Calculated properties

## ThMn12 (I-4m2, no. 119)
DFT-r2SCAN results
Fermi-level density of states g(EF) in the presence of SOC: 0.67 per eV per atom

## ZrTaRu2Si2 (Pm, no. 6)
DFT-r2SCAN results
Fermi-level density of states g(EF) in the presence of SOC: 0.45 per eV per atom
SOC-corrected cohesive energy: 6.60 eV/atom

## ScBi (P63/mmc)
r2SCAN+rVV10 results
Fermi-level density of states g(EF) in the presence of SOC: 0.21 per eV per atom

## La5Pd2Bi (I4/mcm, no. 140)
DFT-r2SCAN results
Fermi-level density of states g(EF) in the presence of SOC: 0.92 per eV per atom

## CsRh5Te8 (C2/m, no. 12)
r2SCAN+rVV10 results
Fermi-level density of states g(EF) in the presence of SOC: 0.33 per eV per atom

## Ca6Si2Bi (Immm, no. 71)
DFT-r2SCAN results
Fermi-level density of states g(EF) in the presence of SOC: 0.37 per eV per atom

## ScNiPdPt (Pmmm, no. 47)
DFT-r2SCAN results
Fermi-level density of states g(EF) in the presence of SOC: 0.71 per eV per atom

## TaPdPt4 (C2/m)
DFT-r2SCAN results
Fermi-level density of states g(EF) in the presence of SOC: 0.52 per eV per atom

## NiMnFeTe3 (P2_1/m, no. 11)
r2SCAN+rVV10 results
Fermi-level density of states g(EF) in the presence of SOC: 0.45 per eV per atom

## Mg2Hf3Zn2 (Cmmm, no. 65)
DFT-r2SCAN results
Fermi-level density of states g(EF) in the presence of SOC: 0.62 per eV per atom
SOC-corrected cohesive energy: 3.54 eV/atom

## TaPd9In2 (P4/mmm)
DFT-r2SCAN results
Fermi-level density of states g(EF) in the presence of SOC: 0.26 per eV per atom

## ordered Ta0.5Nb2.5Sb (P-4m2, no. 115)
DFT-r2SCAN results
Fermi-level density of states g(EF) in the presence of SOC: 0.31 per eV per atom